{"compound": "monoclinic HfO2", "space_group": "P21/c", "system": "Y on Hf's site next to interstitial H, net spin 0 μB at charge 0 and 1 μB at charge -1", "method": "DFT-r2SCAN", "remark": "one charge is never the lowest (negative U); one charge would lose its carrier to a band; from an extrapolated curve; such barriers missed their lab check, and real ones can be far lower", "electron capture barrier Eb (classical, CCD, initial charge state q = 0) [eV]": 0.25, "Marcus barrier height for electron trapping at the defect with charge 0 [eV]": 0.27}
{"compound": "amorphous Ga-Zn oxide (Ga:Zn = 2:1)", "system": "Ga atom (bonded to 4 O at 1.83 to 1.89 Å) (the 3rd highest in coupling of 3 such), defect-free, quenched sample 7", "method": "r2SCAN with semicore states", "remark": "such values missed their lab check; a learned potential made the glass", "⁷¹Ga quadrupolar coupling constant C_Q [MHz]": -10.6}
{"compound": "monoclinic ZrO2", "space_group": "P21/c", "system": "Fe on Zr's site, charge -1, 5 unpaired electrons, no free-carrier scattering, 1e20 defects/cm³, averaged over directions", "method": "PBEsol (partly with r2SCAN force constants) + T-matrix and Boltzmann transport", "remark": "the same calculation in r2SCAN missed its lab check on dopants that give free carriers; leaves out scattering by the defect's spin or reorientation; the host's anharmonic force constants fit less well than usual", "LTC at 300 K with the defect modelled solely by its mass difference ΔM [W/m·K]": 10.6}
{"compound": "MoO2(acac)2 adsorbed on Mo(111)", "system": "acac: acetylacetonate", "method": "detailed balance with unit sticking on optB88-vdW//rev-vdW-DF2", "remark": "the same calculation in rev-vdW-DF2 missed its lab check on binding energies; some starts fell apart, so it may be short-lived", "log₁₀ of the desorption rate coefficient in s⁻¹ at 200 °C": -51.6, "log₁₀ of the desorption rate coefficient in s⁻¹ at 300 °C": -38.6, "log₁₀ of the desorption rate coefficient in s⁻¹ at 400 °C": -29.5}
{"compound": "adsorbed SiH3N(CH3)2 on Si-terminated Mo3Si(110) carrying 14.8 pre-adsorbed F per nm²", "system": "1.35 nm² cell", "method": "rev-vdW-DF2", "remark": "the surface itself rearranges; the layer rearranges into a lower form than its reference; an adsorbed state may be short-lived; it may split as it lands; may include a further rebuilding of the surface", "net atoms-in-molecules (AIM) charge of the adsorbate [e]": 0.33, "adsorption-induced work function shift Δφ [eV]": -1.00, "highest harmonic vibrational frequency of the adsorbate [cm⁻¹]": 3050}
{"compound": "two-dimensional TaOF2 monolayer with the NbOI2-type lattice", "system": "in a form with no polar shift, on the polar form's lattice", "method": "DFT (LDA)", "remark": "not checked against measurements; rough, as the gap is nearly or fully closed; it has no polar well", "energy difference ΔE (this structure minus the polar one) [meV per 8-atom cell]": 0.0}
{"compound": "B_Si near the interface of HfO2/SiO2 on Si0.75Ge0.25(001) strained to Si", "system": "7.3 Å into the Si0.75Ge0.25 from interface 1, the upper (001) face of Si0.75Ge0.25 against SiO2", "method": "DFT-r2SCAN", "remark": "one site in one model; shallow levels aren't counted", "charge state stable throughout the band gap of Si0.75Ge0.25 [e]": -1}
{"compound": "SiO2(101) (α-cristobalite) with 2.4 trimethylsiloxy groups and 2.4 OH per nm²", "system": "reaction O-H* + WF6 → O-WF5* + HF (first ligand exchange), 1.63 nm² cell", "method": "r2SCAN+rVV10", "theoretical thin-slab band gap with surface states for the starting surface [eV]": 5.92, "theoretical band gap of the thin slab at the transition state (surface states included) [eV]": 1.91, "theoretical electronic gap of the thin slab model with its surface states following the reaction and release of any volatile product [eV]": 2.20}
{"compound": "amorphous InGaZnO4 with 6.9 OH per nm²", "system": "band of the bend of OH bonded to Ga (the lower in wavenumber of 2 such; one mode per cell) at the reacting site before the step O-H* + TiCl4 → O-TiCl3* + HCl, 1.2 nm² cell", "method": "DFT-PBEsol", "remark": "such values missed their lab check in r2SCAN+rVV10; one small patch, and a learned potential made the glass", "band position (harmonic approximation) [cm⁻¹]": 814}
{"compound": "reaction SiCH3* + H* → CH4* + Si* on Pt(111)", "method": "harmonic transition-state theory on optB88-vdW//rev-vdW-DF2", "remark": "the same calculation in rev-vdW-DF2 missed its lab check on barriers", "log10 of the forward reaction rate per site in s⁻¹ at unit coverages and 200 °C": -10.2, "log10 of the forward reaction rate per site in s⁻¹ at unit coverages and 300 °C": -6.1, "log10 of the forward reaction rate per site in s⁻¹ at unit coverages and 400 °C": -3.3, "300 °C reverse rate constant per site at unit coverages, log10(k/s⁻¹)": -1.5}
{"compound": "interstitial C atom close to the interface between Al2O3 and 4H-SiC(0001)", "system": "0.7 Å into the amorphous Al2O3 from interface 1, the Si face, (0001), of 4H-SiC against Al2O3, bonded to 1 C + 3 Si at charge +2, bonded to 4 Si at charge -2", "method": "TASK", "remark": "one site in one model; shallow levels aren't counted; includes a wider rearrangement of the stack; the defect moves or rebonds away from this site; its depth differs with its charge", "thermodynamically stable charge state with EF at the 4H-SiC valence band maximum [e]": 2, "lowest-formation-energy charge state at the 4H-SiC conduction band minimum [e]": -2}
{"compound": "Y-doped monoclinic ZrO2 (P21/c) with Y on 12.5% of cation sites and charge-compensating vacancies on 3.12% of O sites", "system": "clamped to the polar phase's (001) plane at 0% biaxial strain, in its own lowest orientation, one quasi-random Zr28Y4O62 cell", "method": "HSE06 on r2SCAN+rVV10 geometries", "remark": "not checked against measurements; a more distorted form of the stress-free polar phase is lower", "highest occupied state relative to that of the polar Pca2_1 film (anion alignment) [eV]": -0.09, "conduction-band-minimum shift from the polar Pca21 film's value, anion-aligned [eV]": 0.03}
{"compound": "amorphous oxide with a metal composition of In:Ga:Zn = 5:1:6", "system": "O atom (bonded to 2 In and 2 Zn; 2.77 Å from the defect) at interstitial H (charge +1; as a hydroxyl; nearest metals In at 2.5 Å, In at 2.6 Å, In at 2.7 Å, Ga at 2.7 Å and Zn at 3.0 Å)", "method": "DFT-r2SCAN", "remark": "such values missed their lab check; a learned potential made the glass; the sign means little, as η is near 1", "¹⁷O quadrupolar coupling constant C_Q [MHz]": 2.15, "electric-field-gradient (EFG) asymmetry η": 0.92}
{"compound": "the reaction Rh(acac)(CO)2(g) + 19/6 O3(g) → Rh(s) + 3 CO2(g) + 4 CO(g) + 7/2 H2O(g)", "system": "acac: acetylacetonate", "method": "RPBE//rev-vdW-DF2", "remark": "this method missed its lab check, putting depositions too far uphill", "reaction energy from total electronic energies [eV]": -20.59, "free energy change of the reaction at 200 °C, 1 bar of each gas [eV]": -25.11, "free energy change of the reaction at 300 °C, 1 bar of each gas [eV]": -26.02, "free energy change of the reaction at 400 °C, 1 bar of each gas [eV]": -26.92}
{"compound": "the reaction Ru(C2H5)Cp(CO)2* → Ru(C2H5)Cp(CO)* + CO* on Ru(0001) precovered with 5.0 O per nm²", "system": "1.59 nm² cell", "method": "harmonic transition-state theory on RPBE//rev-vdW-DF2", "remark": "may be too fast, as any rise to the separated fragments isn't counted; the reactant is unbound in this method, so this means little", "log10 k_fwd (s⁻¹) at 200 °C": 12.6, "log10 k_fwd (s⁻¹) at 300 °C": 12.6, "log10 k_fwd (s⁻¹) at 400 °C": 12.7}
{"compound": "zero-bias junction of FE Hf0.5Zr0.5O2(001) (Pca2_1) with O-terminated IrO2(100) on both sides", "system": "8 cation planes thick, ordered alloy, rutile IrO2 strained to fit the film, abrupt single-domain model, polarization counted from cubic fluorite, with 1/2 N added for each outermost cation at its top interface, polarized away from the top interface, at the interface that the polarization points away from", "method": "r2SCAN+rVV10", "remark": "not checked against measurements; an electrode reconstructed; the film reconstructed here", "interfacial Hf–Ir contact density (Hf in the film, Ir in the electrode) [per nm²]": 3.8, "shortest distance from a film hafnium atom to an electrode iridium atom [Å]": 3.15, "average contact length d_avg from hafnium in the film to iridium in the electrode [Å]": 3.39}